DFT results

Q: What does HSE06 hybrid DFT give for the Hf1 P2 Pd2 (11-20) surface (P-3m1) (film 3.9 angstroms in thickness) (remark: doubtful: it includes the strain energy of another functional's geometry)?
A: The surface energy γ is 1.1 J m-2.